Calculated properties

We ran PET-MAD-S 1.6 (machine-learned potential) on orthorhombic HfZr3O8 (space group Pmm2, No. 25) (+3% biaxial strain parallel to (001)) and found that its cell volume per atom is 11.8 Å³/atom. We ran DFT-r2SCAN on HfNbNO3 (space group P21) (-1.5% biaxial strain in the (001) plane, other dimensions held) and found that its hole conductivity effective mass (directional harmonic mean) is 1.538 m_e, its E_strained − E_unstrained is 9.971 meV/atom and its average in-plane normal stress (+ tensile, − compressive) is -9.418 GPa. When orthorhombic Au2SnCO (space group Amm2, No. 38) is calculated with DFT-PBEsol, the calculated density is 11.35 g/cc, the average nearest-neighbor distance is 2.050 Å, the lattice parameter a is 10.65 Å, the unit-cell parameter b is 2.626 Å, the cell parameter along the c axis is 11.32 Å and the avg. NN distance at the Sn site (9 neighbors) is 2.978 Å. We ran r²SCAN+D3(BJ) on AuGaSSe (space group Cm) (+1% biaxial strain in the (001) plane) and found that its E_strained − E_unstrained is 1.673 meV/atom and its average in-plane normal stress (+ tensile, − compressive) is 1.242 GPa.